Calculated properties

1. adsorbate-free Pt (111) facet, surface Pt atom (bonded to 9 Pt, and to Al of the adsorbate; level with the adsorbate-free surface's top heavy atom; one of 3 alike) beside reacted AlEt3 (split into C2H5Al (on Pt) and 2 × C2H5 (on Pt)), coverage 0.94 per nm²: PBEsol ΔSCF on r²SCAN+rVV10 geometries (remark: its lab check passed, but had no case like this; other products may be lower) core-level Pt 4f7/2 binding energy (from the Fermi level, calibrated to one measured line) 71.05 eV, core-level Pt 4f7/2 binding-energy shift (relative to the substrate's own line) -0.01 eV